amorphous Al<sub>2</sub>O<sub>3</sub> film surface with an areal OH density of 7.2/nm², H2 adsorbed on a full inhibitor layer of ethanol (bound by EtOH + OH* → C2H5O* + H2O; 5.4 per nm²), simulation cell cross-section 1.11 nm²
functional: rev-vdW-DF2//r2SCAN+rVV10
remark: r2SCAN+rVV10 missed its lab check on layers' densities and losses; one patch of a glass that a learned potential made; the reference surface relaxed to a lower form; the slab has a lower form
adsorption energy of the intact molecule, negative when bound: -0.05 eV

C-type Dy<sub>2</sub>O<sub>3</sub>, P-for-O substitution
functional: r2SCAN with HSE06 band edges
remark: the host's gap may be too narrow; this method missed its lab check; 4f levels left out
trap level E<sub>t</sub> − E<sub>v</sub> (+1/−1): 3.42 eV
trap depth E<sub>c</sub> − E<sub>t</sub> (+1/−1): 2.03 eV